clean (10-10) facet of GaN, ordered monolayer of the thiol C6HF5S (R-SH → RS* + H*, R = pentafluorophenyl, H* on a surface anion); BEEF-vdW on rev-vdW-DF2 geometries (remark: this kind of calculation missed its lab check); grafting density giving the lowest per-molecule energy (of 2.43, 3.04 and 4.06) 2.43 molecules/nm²
indium gallium oxide (amorphous, 1 In per 1 Ga), Ga atom (bonded to 4 O; to 5 O without the defect; 2.74 Å from the defect) at an O vacancy holding one H (charge -1; as H on metal; the missing O was bonded to 1 In and 3 Ga; nearest metals In at 1.5 Å, Ga at 1.7 Å, Ga at 2.1 Å, Ga at 2.7 Å and Ga at 3.0 Å); DFT-r2SCAN (remark: not checked against measurements; a learned potential made the glass; metals trap two of the electrons, and in HSE06 such forms are almost never as stable as charge +1; includes a lasting rearrangement of the glass; without the cell's charged background, about 0.2 eV higher per unit of positive charge; with the core hole its sign may differ); Ga 1s binding energy shift in the initial-state approximation, relative to the Ga mean in the pristine film 0.14 eV; initial-state Ga 1s core-level shift (CLS) from the same atom's binding energy in the pristine structure 0.02 eV